DFT results

## SrSiVBiO8 (space group P3, trigonal)
PET-OMAD-S (machine-learned potential) results
remark: doubtful: the cell and its end members may not have kept one structure
ΔE_mix vs. P-3 SrSiV2O8 and P-3 SrSiBi2O8: 34.41 meV/atom